First-principles data

formula & symmetry & method & remark & energy of formation [eV per atom] \\
\hline
Al$_{2}$ZnSe$_{2}$S$_{2}$ & P-4 & r2SCAN meta-GGA & - & -1.1 \\
zirconium titanium germanide Zr$_{2}$TiGe$_{6}$ & C222 & BLYP & - & -0.2 \\
Be3Zn2CdSe3Te3 & Cm & TM & doubtful: it includes the strain energy of another functional's geometry & -0.4 \\
Ti$_{3}$SnC$_{2}$Se$_{2}$ & P3m1 & MS-PBEl & - & -0.6 \\
chromium arsenide CrAs$_{2}$ & P6$_{3}$/mmc & RPA@r2SCAN & - & -0.1 \\
Cd$_{2}$Li$_{2}$KRbTe$_{4}$ & C222 & r2SCAN meta-GGA & - & -1.0 \\
LaY4 & R-3m & DFT (PBEsol) & - & 0.0 \\
ZrNb$_{3}$Os intermetallic & R3m & r2SCAN meta-GGA & - & -0.2 \\